PBE+D3 predicts that sulfur-site arsenic (AsS) in demicheleite-(Cl) (BiSCl) (1/8 substitution) (remark: doubtful: it includes the strain energy of another functional's geometry) has a substitution energy of 2.0 eV.
SevenNet-0 (machine-learned potential) predicts that lithium-site magnesium (MgLi) (next to 2 Br and 4 Cl) in Li2ClBr (P4/mmm) (1/16 substitution) has a substitution energy of 0.2 eV.
DFT-LDA gives tungsten-site iron (Fe_W) (site 1 of 2) in VMoW2S8 (Pmm2) (1/4 substitution) a substitution energy of 2.5 eV.
rVV10 gives germanium-site aluminum (AlGe) (site 2 of 6) in Ge3Si (P3m1) (1/24 substitution) (remark: doubtful: it includes the strain energy of another functional's geometry) a substitution energy of 0.1 eV.
PBE+rVV10L gives oxygen-site sulfur (SO) (site 4 of 4) in orthorhombic Cu3LaBa2O7 (1/14 substitution) (remark: doubtful: it includes the strain energy of another functional's geometry) a substitution energy of 2.6 eV.
PET-OMat-S+D3(BJ) (machine-learned potential) gives chlorine-site bromine (BrCl) (next to 2 K and 4 Rb) in RbK2Cl3 (I4/mmm) (1/15 substitution) a substitution energy of 0.5 eV.
PET-OMAD-S (machine-learned potential) predicts that tellurium-site antimony (SbTe) in zinc-blende CdTe (F-43m) (1/16 substitution) has a substitution energy of 1.3 eV.
MACE-MPA-0 (machine-learned potential) gives lead-site bismuth (BiPb) in PbB2GeO6 (R-3) (1/4 substitution) a substitution energy of 1.0 eV.
PBE+D3(BJ) gives selenium-site sulfur (SSe) in Ga4Te3Se (P3m1) (1/4 substitution) a substitution energy of -0.1 eV.
r²SCAN gives Ge substituting for As in PbAs2O6 (P-31m) (1 in 6) (remark: doubtful) a substitution energy of 0.1 eV.
PET-OMat-S (machine-learned potential) predicts that nitrogen-site sulfur (SN) (next to 6 Nb) in Nb3TaN4 (P-6m2) (1/16 substitution) has a substitution energy of 2.5 eV.
MACE-MPA-0 (machine-learned potential) predicts that arsenic-site sulfur (SAs) (site 2 of 5) in Ga2In4PAs5 (P3m1) (1/15 substitution) has a substitution energy of -0.3 eV.
PBE+D3(BJ) gives selenium-site chlorine (ClSe) in ZrSSe (P-6m2) (1/8 substitution) a substitution energy of -1.1 eV.
PBE+D3 predicts that C substituting for N (site 4 of 4) in Ge3N4 (P31c) (1 in 16) (remark: doubtful: it includes the strain energy of another functional's geometry) has a substitution energy of 2.7 eV.
GGA-PBEsol predicts that barium-site rubidium (RbBa) in TiZrBa2O6 (Fm-3m) (1/8 substitution) (remark: doubtful: it includes the strain energy of another functional's geometry) has a substitution energy of 4.5 eV.
GGA-PBEsol gives Ni substituting for Fe in bcc Fe (Im-3m) (1 in 32) a substitution energy of 0.3 eV.
DFT-LDA gives magnesium-site silver (AgMg) in antifluorite Mg2Si (1/32 substitution) (remark: doubtful: it includes the strain energy of another functional's geometry) a substitution energy of 0.6 eV.
r²SCAN gives Al substituting for Cd in hcp Cd (P63/mmc) (1 in 36) (remark: doubtful: it includes the strain energy of another functional's geometry) a substitution energy of 0.6 eV.
GGA-PBEsol predicts that selenium-site iodine (ISe) in Hg3SeTe2 (I-4m2) (1/5 substitution) (remark: doubtful) has a substitution energy of -0.2 eV.
GGA-PBEsol gives tin-site antimony (SbSn) in SnAl3Y2Si (Cm) (1/4 substitution) a substitution energy of -0.2 eV.
r2SCAN+D4 gives sulfur-site bromine (BrS) (site 3 of 5) in Cd8S5Se3 (P3m1) (1/15 substitution) (remark: doubtful: it includes the strain energy of another functional's geometry) a substitution energy of 0.9 eV.
GGA-PBEsol predicts that Mg substituting for Li in NaLiNb2O6 (R3) (1 in 4) (remark: doubtful: it includes the strain energy of another functional's geometry) has a substitution energy of -0.3 eV.
GGA-PBE gives Bi substituting for Se in MoSeTe (P-6m2) (1 in 8) (remark: doubtful: it includes the strain energy of another functional's geometry) a substitution energy of 1.9 eV.
GGA-PBEsol predicts that indium-site tin (SnIn) in Al2GaIn2Sb5 (Cm) (1/6 substitution) has a substitution energy of 0.7 eV.
r²SCAN predicts that selenium-site tellurium (TeSe) in chalcopyrite AlCuSe2 (1/16 substitution) has a substitution energy of 0.8 eV.
r2SCAN+SOC gives aluminum-site gallium (GaAl) (site 1 of 4) in Al8TiTa (P2/m) (1/32 substitution) (remark: doubtful: it includes the strain energy of another functional's geometry) a substitution energy of 0.1 eV.
GGA-PBE gives tantalum-site vanadium in a sheet of WTaS4 (1/6 substitution) (remark: doubtful: it includes the strain energy of another functional's geometry) a substitution energy of 0.6 eV.
GGA-PBEsol predicts that N substituting for S in MnS (R-3m) (1 in 14) has a substitution energy of 0.9 eV.
GGA-PBEsol gives Ta substituting for Ti in rock-salt TiN (Fm-3m) (1 in 16) (remark: doubtful: it includes the strain energy of another functional's geometry) a substitution energy of 1.6 eV.
GGA-PBEsol predicts that niobium-site titanium (TiNb) (site 4 of 6) in Nb6AsP5 (Cm) (1/18 substitution) (remark: doubtful: it includes the strain energy of another functional's geometry) has a substitution energy of -0.2 eV.
r²SCAN gives silicon-site tin (SnSi) in Ag2SrSi2 (I4/mmm) (1/10 substitution) (remark: doubtful: it includes the strain energy of another functional's geometry) a substitution energy of 0.0 eV.
optB88-vdW predicts that sulfur-site bromine (BrS) (next to 3 Ti) in TiZrS2Se2 (P3m1) (1/8 substitution) (remark: doubtful: it includes the strain energy of another functional's geometry) has a substitution energy of -0.2 eV.